Simulation summary

| compound | symmetry | system | functional | electron work function [eV] |
|---|---|---|---|---|
| AlInSr6 | I4/mmm | (100) facet, film thickness 8.6 Å | DFT-LDA | 1.87 |
| V3Ag2 | I4/mmm | (110) surface, 4.2 Å film | BLYP | 3.80 |
| NiP2W | P6_3/mmc | (10-10) facet, film thickness 14.4 Å | HSE | 5.05 |
| N4Sc2Zr3 | P-3m1 | (10-10) facet, film thickness 5.6 Å | r²SCAN | 3.50 |